Simulation summary

r2SCAN meta-GGA gives RuIr3 (P4/mmm) (on the lattice of FeIr3) a density of states within about 0.4 eV of the Fermi level of 0.866 states/eV per atom and a highest zone-centre vibration of the computed cell of 250.6 cm⁻¹. SCAN+rVV10 gives MgTl2SiSe4 (I-42m) a hole mass (harmonic mean over directions) of 0.583 m_e. DFT (PBEsol) gives Cd3Zn2Se4Te (Cm, no. 8) (at 2 GPa) (remark: without LO-TO splitting) a top optical phonon of 229 cm⁻¹. PET-OMat-S (machine-learned potential) gives ScAl4Sb3P2 (P1, no. 1) a volume of 27.0 Å³ per atom. r2SCAN+SOC gives NaPt2Te3 (R-3m, no. 166) a volume of 28.2 Å³ per atom. r2SCAN meta-GGA gives CaIn2Ga2 (P-3m1, no. 164) a density of states within about 0.2 eV of the Fermi level of 0.331 states/eV per atom, a Drude plasma energy (mean over directions) of 4.498 eV, a Drude plasma energy (in the basal plane) of 4.284 eV, a Drude plasma energy (along c) of 4.897 eV, a resistivity times mean free path, ρλ (mean over directions) of 19.82 10⁻¹⁶ Ω m² and a resistivity times mean free path, ρλ (in the basal plane) of 20.98 10⁻¹⁶ Ω m². r2SCAN meta-GGA gives SrMgCdInSn (C2, no. 5) a volume of 27.6 Å³ per atom. DFT (PBEsol) predicts that CsRbK2OI2 (I4mm, no. 107) has a shear modulus (Hill average) of 5.78 GPa, a Young's modulus (Hill average) of 15.11 GPa, an elastic constant C11 of 28.14 GPa, an elastic constant C12 of 10.49 GPa and an elastic constant C13 of 5.04 GPa. r2SCAN meta-GGA predicts that AgInTe2 (C2) has a highest zone-centre vibration of the computed cell of 173.4 cm⁻¹. HSE06 hybrid DFT gives SnSi3 (Imm2, no. 44) a calculated band gap of 0.69 eV. DFT (PBEsol) gives Ti3TaNb2W3Al3 (Imm2, no. 44) (-1% biaxial strain in the (001) plane) a volume of 16.0 Å³ per atom. r2SCAN meta-GGA gives SrIrGe2 (R-3m, no. 166) (on the lattice of SrNiGe2) a mean distance to the nearest neighbour of 2.629 Å and a mean distance from the Ir site to its 6 nearest neighbours of 2.478 Å.